AlTaO₄ (aluminum tantalate) (space group C2/m, No. 12), (001) facet, d_slab = 6.2 Å by r²SCAN -> electron affinity 2.4 eV
Na₂S (sodium sulfide), (111)-oriented film, about 11 Å thick, with potassium in place of the outermost sodium by PBEsol -> electron affinity 0.9 eV
CsBiF6 (space group R-3), (11-20) surface, 8.2 Å film by PBE+D3(BJ) -> electron affinity 6.8 eV
alpha-Sn (space group Fd-3m), (110) surface, 4.6 Å film, hydrogen-capped by PBE -> electron affinity 3.5 eV